First-principles data

Formula; Space group; System; Theory; Remark; Result
pristine amorphous Al2O3 surface; -; reaction Al(CF3COO)* + CF3COOH(g) → Al(CF3COO)2* + H* (on O) at a top Al atom (originally bonded to 3 O), 1.11 nm^2 surface supercell; ωB97M-V//r²SCAN+rVV10; "not checked against measurements; one patch of a glass that a learned potential made"; reaction energy of the ligand's uptake -3.12 eV
SiOCH, modeled as methylated amorphous SiO2 with 2.8 Si-CH3 and 1.4 OH per nm²; -; "reaction EtSH → SEt* + H* (by S-H scission, opening one of the surface's Si-O bonds; EtSH = ethanethiol), 1.45 nm² supercell, gas pressure 10 Pa"; transition-state theory on ωB97M-V//r²SCAN+rVV10; "r2SCAN+rVV10 missed its lab check on sticking probabilities; one patch of a glass that a learned potential made; the slab may have a lower form"; "Arrhenius activation energy of the reaction from the adsorbed state (250 °C) 1.58 eV; log10 of the rate constant of the reaction from the adsorbed state in s⁻¹ (250 °C) -4.2; log10 of the reverse rate constant in s⁻¹ (250 °C) 0.7; log10 of the forward rate per site in s⁻¹, ignoring the reverse reaction (250 °C) -10.8"
In2O3 (space group Ia-3) with 6.25% of the In atoms replaced by Ti (1.9×10²¹ cm⁻³); -; neutral dopant in a periodic supercell, site coordinated by 6 O, undoped r2SCAN lattice parameters, site symmetry 2, without SOC; DFT (r2SCAN); "not checked against measurements; another form is close in energy, and other methods may prefer it"; "spectral weight kept by the unfolded band (at the Fermi surface) 69 %; share of the band on Ti (at the Fermi surface) 17 %; share of the band on the replaced atom before doping (at the Fermi surface) 3.4 %"
interstitial F at the metastable form of the coincidence interface of Al-terminated θ-CuAl2(001) with N-terminated WC-type TaN(0001); -; Γ = 1/1.08 atoms/nm², 3:15 interface supercell, twisted by 15°, TaN lattice strained 0.1% and -3.7%; RPBE; "not checked against measurements; an idealized interface, with no sites tried inside the TaN; the clean interface may be only metastable; a lower structure may exist"; segregation energy from an interstitial site in bulk CuAl2 (negative if bound) (most stable site) -0.83 eV
slab model of the orthorhombic Pca21 HfO2 (001) surface (free-standing, 6 cation layers); -; polar axis [001], 1 NH3 added to each side of the 26 Å² surface cell, positive and negative refer to the as-cut polarization; one-shot HSE06 on r²SCAN+rVV10 orbitals and geometries; not checked against measurements; energy of the crystal that it was cut from relative to the bulk monoclinic (P21/c) phase 71.9 meV per cation
amorphous indium gallium zinc oxide with an atomic ratio of In:Ga:Zn = 4:1:1; -; "O atom (bonded to 2 In, 1 Ga and 1 Zn; 3.73 Å from the defect) at an O vacancy (charge 0; the missing O was bonded to 4 In; nearest metals In at 1.7 Å, In at 1.9 Å, In at 2.4 Å, In at 2.7 Å and In at 3.5 Å)"; HSE06 on r²SCAN geometries; "such values missed their lab check; a learned potential made the glass"; quadrupole coupling C_Q of ¹⁷O -1.46 MHz
the reaction SiCl2I* → SiClI* + Cl* on Si-terminated ZrSi2(021) (axes c < a < b); -; -; harmonic transition-state theory on r²SCAN+rVV10//rev-vdW-DF2; "the same calculation in rev-vdW-DF2 missed its lab check on barriers; the barrier may be too low, as DFT didn't follow the whole path"; "log10 of the forward rate constant in s⁻¹ (200 °C) 7.8; log10 of the forward rate constant in s⁻¹ (300 °C) 8.5; log10 of the forward rate constant in s⁻¹ (400 °C) 9.1; log10 of the backward rate constant in s⁻¹ (300 °C, per site at unit coverages) 1.6"
OH⁻-mediated Si–N bond breaking in the Si(NH2)2F-NHSiH3 cluster model of silicon nitride in water; -; 4 extra explicit H2O, [etchant] = 1 M, associative pathway; ωB97M-V/C-PCM//B3LYP-D4; "this method missed its lab check; the change with temperature is unreliable; ωB97M-V's Si-N barriers are far below those from measured etch rates"; log10 of the Eyring rate per bond in s⁻¹ (80 °C, 1 mol/L of etchant) 2.6
hydroxylated monoclinic ZrO2(-111), with 4.5 bridging OH per nm²; -; inhibitor layer of (dimethylamino)trimethylsilane (bound by SiMe3(NMe2) + H* → SiC3H9* + C2H7N), 1.33 nm² cell; HSE06-D3(BJ)//r²SCAN+rVV10; r2SCAN+rVV10 missed its lab check on layers' densities and losses; "reaction energy per added molecule (from 0 to 0.8 per nm²) -1.18 eV; reaction energy per added molecule (from 0.8 to 1.5 per nm²) -1.25 eV; reaction energy per added molecule (from 1.5 to 2.3 per nm²) -1.39 eV; reaction energy per added molecule (from 2.3 to 3 per nm²) -1.10 eV; reaction energy per added molecule (from 3 to 3.8 per nm²) 0.63 eV"
InGaZnO4 in a low-density amorphous state at 4.75 g/cm³; -; O atom (bonded to 1 In and 1 Ga at 1.77 to 1.98 Å), melt-quench model no. 4, without defects; DFT (r2SCAN); "such values missed their lab check; a learned potential made the glass"; "quadrupole coupling C_Q of ¹⁷O -6.13 MHz; field-gradient asymmetry η 0.60"
the gas-phase dissociative electron attachment e⁻ + ReH2 → ReH + H⁻; -; -; CCSD(T)//ωB97X-D3(BJ); "not checked against measurements; a ground state's spin is unsure"; thermochemical threshold energy at 0 K 1.88 eV
bare (101) surface of anatase TiO2; -; "surface O atom (bonded to 2 Ti; level with the surface's top heavy atom; one of 6 alike)"; r²SCAN+rVV10; -; "shortest bond length O-Ti 1.82 Å; longest bond length O-Ti 1.84 Å"
gaseous Si(OSiH3)3(CH2CH3); -; -; ωB97X-D3(BJ); -; dipole moment 0.24 D
dimerized Si(100)-(2×1) surface saturated with one H atom per dimer atom; -; full inhibitor layer of ethanol (bound by EtOH → C2H5O* + H*, opening a bond of the surface), grafting density 3.4 molecules/nm², 1.18 nm² simulation cell; optB88-vdW//r²SCAN+rVV10; "r2SCAN+rVV10 missed its lab check on layers' densities and losses; this layer may not form"; "mean reaction energy per molecule -0.90 eV; reaction energy of putting back the most weakly held molecule -0.68 eV"
4H-silicon carbide; P63mc; Ga-for-Si substitution, 4H, hexagonal silicon site, -1 charge state, defect density 1e20 cm⁻³, electron-phonon scattering neglected, isotropic average; HSE06 (partly with r²SCAN force constants) + T-matrix and Boltzmann transport; "the same calculation in r2SCAN missed its lab check on dopants that give free carriers; the defect's scattering is probably a little low; from a small supercell, whose images affect the defect strongly"; "lattice thermal conductivity at 300 K (free paths limited by boundaries to 20 nm) 26.4 W/(m K); lattice thermal conductivity at 300 K (free paths limited by boundaries to 100 nm) 58.0 W/(m K); lattice thermal conductivity at 300 K (free paths limited by boundaries to 1000 nm) 107 W/(m K)"
aqueous reaction CH3C(O)OOH + H10OSi5 (SMILES O[SiH]1[SiH2][SiH2][SiH2][SiH2]1) → CH3COOH + H10O2Si5 (SMILES O[SiH]1O[SiH2][SiH2][SiH2][SiH2]1); -; 1 mol dm⁻³ in pure water, undissociated forms, no explicit solvent; r²SCAN-D4/SMD//B3LYP-D4; checked against only a few measurements; Gibbs energy of reaction at 25 °C -506.6 kJ/mol
Ni at the coincidence interface of Cu(111) with Si-terminated 3C-SiC(111); -; one solute atom per 0.72 nm², matched at 13:9 surface cells, rotated by 13.9°, SiC strained by -1.4% and -1.4%; DFT (r2SCAN); "not checked against measurements; an idealized interface, with no sites tried inside the SiC"; segregation energy from a substitutional site in bulk Cu (negative if bound) (most stable site) -0.17 eV
the reaction CH2C(CH)C(CH2)CH2* → CH2C(C)C(CH2)CH2* + H* on Al-terminated RuAl(100); -; -; harmonic transition-state theory on RPBE//rev-vdW-DF2; -; "log10 of the forward rate constant in s⁻¹ (200 °C) -2.7; log10 of the forward rate constant in s⁻¹ (300 °C) 0.2; log10 of the forward rate constant in s⁻¹ (400 °C) 2.2; log10 of the backward rate constant in s⁻¹ (300 °C, per site at unit coverages) 5.9"
gallium zinc oxide (amorphous, 1 Ga per 5 Zn); -; "Ga atom (neighbours O at 1.85, 1.86 and 1.88 Å; nearest metal Zn at 2.89 Å; 1.75 Å from the defect) with the most spin in its sphere at an O vacancy holding one H (charge 0; as H on metal; the missing O was bonded to 1 Ga and 3 Zn; nearest metals Ga at 1.7 Å, Zn at 2.1 Å, Zn at 2.1 Å, Zn at 2.5 Å and Ga at 3.2 Å)"; LAK on r²SCAN geometries; "a learned potential made the glass; this form is never the stable one in HSE06"; "net s spin on the atom (in its PAW sphere) 0.116 electrons; net p spin on the atom (in its PAW sphere) 0.115 electrons; net d spin on the atom (in its PAW sphere) 0.002 electrons"
rhodium aluminide; Pm-3m; B interstitial defect, lowest-energy site, B coordinated by 2 Rh and 4 Al, B from B2H6 with H2 as by-product; RPBE on rescaled r²SCAN geometries; not checked against measurements; "solution energy (without zero-point energy) 3.71 eV; solution energy (with zero-point energy from r2SCAN) 3.41 eV"
gas-phase dissociation ZnH(NMe2) → Zn(NMe2) + H; -; -; PBE0-D3(BJ)//ωB97X-D3(BJ); not checked against measurements; bond dissociation energy at 0 K 3.34 eV
rs-MgO (16-f.u. supercell, 2 Mg replaced with Ba); -; one quasi-random cell, stress-free, space group Fmm2, pseudocubic axes a ≤ b ≤ c; r²SCAN+rVV10; "not checked against measurements; the rock-salt cell is partly reconstructed; includes local shifts around the defects"; "mean polar displacement of Mg along a 0.000 Å; mean polar displacement of Mg along b 0.224 Å; mean polar displacement of Mg along c 0.224 Å; ionic polarization from formal charges 48.3 μC/cm²"
Al6 cluster on Ru(0001); -; most stable cluster geometry obtained, surface reaction not included; r²SCAN+rVV10; "this method missed its lab check; a much lower form may have been missed; a larger cell may hold a lower, longer shape"; "binding energy per atom against isolated adatoms (positive if bound) 0.27 eV; energy to detach one atom as an isolated adatom 0.61 eV; energy per atom relative to the bulk metal -1.03 eV; binding energy per atom against free atoms (positive if bound) 4.77 eV; energy to split into adsorbed clusters of 4 and 2 atoms 1.02 eV; energy to split into adsorbed clusters of 3 and 3 atoms 0.65 eV"
Ti(CH3CH(CH3)O)2(NH2) adsorbed on N/Ti-terminated TiN(100); -; -; optB88-vdW//rev-vdW-DF2; the same calculation in rev-vdW-DF2 missed its lab check; formation energy (against Ti(s), CH4(g), H2O(g), NH3(g) and H2(g)) -1.14 eV